{"compound": "CaBi2Te4", "space_group": "R-3m", "system": "(0001) surface", "method": "r²SCAN", "specific surface energy [J/m²]": 0.0}
{"compound": "HfCuGa", "space_group": "P63/mmc", "method": "r2SCAN+rVV10", "cell volume per atom [Å³/atom]": 16}
{"compound": "Ta2Se(001)", "space_group": "P4/nmm", "method": "r2SCAN+rVV10", "specific surface energy [J/m²]": 0.3}
{"compound": "NiNb3Se6", "space_group": "P6322", "method": "r²SCAN", "cell volume per atom [Å³/atom]": 20}
{"compound": "Zn2Ge2AsP3", "space_group": "C2", "method": "strained cells' levels (r2SCAN, without spin-orbit coupling)", "hole deformation potential Ξh [eV]": 1.6}
{"compound": "CsDyCdTe3", "space_group": "Cmcm", "method": "HSEsol", "remark": "4f levels left out", "computed min. direct gap [eV]": 2.15, "computed energy gap including spin-orbit interaction [eV]": 1.84}
{"compound": "Sr2CaGe2N2", "space_group": "P21/m", "method": "r2SCAN, with independent particles", "film k at 365 nm": 1.31, "optical constant n of the film at a wavelength of 365 nm": 2.62}
{"compound": "Sr3CdIrO6(01-12)", "space_group": "R-3c", "method": "r²SCAN", "specific surface energy [J/m²]": 1.2}
{"compound": "Sr2P2Se6", "space_group": "P21/c", "method": "r2SCAN+rVV10", "shear modulus of elasticity [GPa]": 16, "E-modulus [GPa]": 42}
{"compound": "Sc4Ni3Ga", "space_group": "Im-3m", "method": "G₀W₀@r2SCAN", "hot-electron lifetime at 2 eV (G0W0) [fs]": 6.1, "hot-electron inelastic mean free path at 2 eV calculated with G0W0 [nm]": 1.53, "hot-electron inelastic mean free path at 5 eV calculated with G0W0 [nm]": 0.3, "G0W0 hole lifetime at 2 eV [fs]": 5.2, "hot-hole inelastic mean free path λh at 2 eV from one-shot GW [nm]": 0.6}
{"compound": "alpha-La2S3", "method": "r²SCAN", "lattice contribution to the thermal conductivity along a at 300 K (Boltzmann transport, r2SCAN functional) [W/(m·K)]": 2.19, "lattice contribution to the thermal conductivity along b at 300 K (Boltzmann transport, r2SCAN meta-GGA) [W/(m·K)]": 3.37, "phonon thermal conductivity along the c axis at 300 K from r2SCAN Boltzmann transport calculations [W/(m·K)]": 1.73, "phonon mean free path at which the normalized cumulative κL reaches 0.5 (BTE with r2SCAN, T = 300 K) [nm]": 20.9, "isotope-pure κph at T = 300 K, averaged over directions (BTE, r2SCAN) [W/(m·K)]": 2.43, "fractional four-phonon contribution to the inverse lifetime of heat-carrying phonons at 300 K from Boltzmann transport theory at the r2SCAN level [%]": 4.5, "experiment": "La2S3 (phase not stated): thermal conductivity 2.3 W/(m K) (293 K)"}
{"compound": "BaLaMgRuO6", "space_group": "F-43m", "method": "r²SCAN", "site magnetic moment (max.) [μ_B]": 1.52, "saturation magnetic polarisation Js [T]": 0.00, "energetic preference for ferromagnetism over the lowest-lying alternative ordering [meV per magnetic atom]": -47}
{"compound": "Ba3Ga3N5", "space_group": "C2/c", "method": "the Wannier-Mott model (on r2SCAN's masses and permittivity)", "excitonic binding energy EB from the Mott–Wannier model [eV]": 0.102, "exciton Bohr radius (Wannier-Mott model) [Å]": 11.7}
{"compound": "Nb5InC2", "space_group": "Immm", "method": "r²SCAN", "ρ [g/cc]": 8.25, "ΔE vs. competing phases [meV atom⁻¹]": 181, "E_coh per atom [eV atom⁻¹]": 6.53, "Fermi-level density of states [per eV per atom]": 0.37}
{"compound": "Zr2CuSi4(061)", "space_group": "Cmcm", "method": "r²SCAN", "specific surface energy [J/m²]": 1.6}
{"compound": "SnTe2", "space_group": "P-3m1", "method": "r2SCAN, from the optical spectrum", "intraband plasma energy ħω_p [eV]": 6.40}
{"compound": "AgNiF5", "space_group": "C2/c", "method": "r2SCAN+U", "site magnetic moment (max.) [μ_B]": 1.68, "saturation magnetic polarisation Js [T]": 0.00, "energetic preference for ferromagnetism over the lowest-lying alternative ordering [meV per magnetic atom]": -9}
{"compound": "ZrSi2", "space_group": "Cmcm", "method": "linear response in r2SCAN", "λep (r2SCAN, with any SOC correction)": 0.23}
{"compound": "ordered Mg0.5Zn0.5SiP2", "space_group": "I-4", "method": "r²SCAN", "electronic dielectric permittivity εel (r2SCAN meta-GGA)": 8.62}
{"compound": "ordered Ba0.5Sr0.5O(10-14)", "space_group": "R-3m", "method": "r²SCAN", "specific surface energy [J/m²]": 0.5}
{"compound": "wolframite-type MnWO4", "method": "r2SCAN+rVV10", "formation enthalpy [eV atom⁻¹]": -2.3, "experiment": "formation enthalpy -2.254 eV/atom (monoclinic, 298 K)"}
{"compound": "Ti3GeC", "space_group": "Cmcm", "method": "r²SCAN", "minimum over directions of the phonon-limited resistivity ρ at 300 K (r2SCAN, with SOC correction if any) [uOhm cm]": 16.77}
{"compound": "AgIn5Se8(001)", "space_group": "P-42m", "method": "r²SCAN", "specific surface energy [J/m²]": 0.2}
{"compound": "PtGe2", "space_group": "Pnnm", "method": "DFT-LDA", "formation enthalpy [eV atom⁻¹]": -0.4}